Simulation summary

## RbBi2Br7(110) surface (P-1), film 12.7 angstroms in thickness
HISS results
electron affinity (EA): 3.03 eV

## RbTlS(110) surface (C2/m), film 8.4 angstroms in thickness
HISS results
electron affinity (EA): 2.07 eV

## NaBeP(100) surface (P4/nmm), film 11.2 angstroms in thickness
r²SCAN+D4 results
electron affinity (EA): 1.98 eV

## NaPSe3(100) surface (P-1), film 17.6 angstroms in thickness
PBEsol results
electron affinity (EA): 4.30 eV

## nickel disulfide (P21/c), two-dimensional (2D) nanosheet, 4L
r²SCAN+rVV10 results
electron affinity (EA): 4.68 eV

## YbNiC2(010) surface (Amm2), film 4.5 angstroms in thickness
mBEEF results
remark: 4f levels left out
electron affinity (EA): 3.70 eV

## VSiSb (P4/nmm), (100) surface, 3.5 Å film
HSE06 results
electron affinity (EA): 4.19 eV

## SrAl2Te4(101) surface (P4/nbm), film 7.7 angstroms in thickness
TASK results
electron affinity (EA): 2.72 eV

## CaBiO2I(100) surface (I4mm), film 9.9 angstroms in thickness
TASK results
electron affinity (EA): 2.57 eV

## orthorhombic antiperovskite Sr3SiO(001) surface, film 3.5 angstroms in thickness
r²SCAN+D4 results
electron affinity (EA): 2.24 eV

## InAl2NP2(100) surface (I-4m2), film 5.6 angstroms in thickness
r2SCAN results
electron affinity (EA): 4.42 eV

## LuSeO3Cl(010) surface (Pnma), film 3.4 angstroms in thickness
HSE06 results
electron affinity (EA): 1.86 eV

## In2ZrSe3 (P21/m), two-dimensional (2D) nanosheet, 1-layer slab
sX-LDA results
electron affinity (EA): 4.12 eV

## yttrium(III) selenide(10-11) surface (R-3c), film 11.7 angstroms in thickness
WC results
electron affinity (EA): 3.70 eV

## NaMnCl3 (R-3), (10-11) surface, 5.4 Å film
HSE06 results
electron affinity (EA): 1.99 eV

## ScInN2(11-20) surface (P3m1), film 5.3 angstroms in thickness
HSE06 results
electron affinity (EA): 3.19 eV

## AgCuF6(10-10) surface (R-3), film 6.1 angstroms in thickness
HSE06 results
electron affinity (EA): 8.51 eV

## NaAgIn2Te4(100) surface (I-42m), film 16.0 angstroms in thickness
HISS results
electron affinity (EA): 4.40 eV

## InGa3N2As2(11-20) surface (P3m1), film 5.4 angstroms in thickness
r2SCAN results
electron affinity (EA): 4.41 eV

## MgAg2TiSe4(100) surface (I-4), film 14.8 angstroms in thickness
optB86b-vdW results
electron affinity (EA): 5.27 eV

## GaSF, Ge substituting for Ga in a sheet, 1 in 12
HSE06 results
electron affinity (EA): 5.54 eV

## Na5Cl4Br(010) surface (C2/m), film 6.0 angstroms in thickness
r2SCAN results
electron affinity (EA): 1.58 eV

## Ti2Te3 (C2/m), (100) surface, 18.0 Å film
HISS results
remark: doubtful
electron affinity (EA): 4.26 eV

## SnSi4C(100) surface (Imm2), film 3.6 angstroms in thickness
LDA results
electron affinity (EA): 4.04 eV

## imiterite (Ag2HgS2) (P21/c), (010) facet, film 3.9 angstroms in thickness
r²SCAN+SOC results
electron affinity (EA): 3.86 eV

## NaSnF2Br(010) surface (P21/m), film 4.0 angstroms in thickness
r2SCAN results
electron affinity (EA): 1.69 eV

## Ba3ZnN2O(110) surface (P4/mmm), film 14.4 angstroms in thickness
r2SCAN results
electron affinity (EA): 1.80 eV

## Sc3Ga2N5(010) surface (Immm), film 8.9 angstroms in thickness
MS-PBEl results
electron affinity (EA): 2.71 eV

## gallium arsenate(110) surface (C2221), film 5.0 angstroms in thickness
LDA results
electron affinity (EA): 5.09 eV

## InSb3STe5 (Cm), two-dimensional (2D) nanosheet, 1-layer slab
PBEsol+D3 results
remark: doubtful
electron affinity (EA): 4.74 eV

## dreyerite (bismuth vanadate), (100) facet, film 11.0 angstroms in thickness
r²SCAN+D3(BJ)-ATM results
electron affinity (EA): 4.88 eV

## HgZnS2(010) surface (Pna21), film 11.9 angstroms in thickness
r2SCAN results
electron affinity (EA): 4.37 eV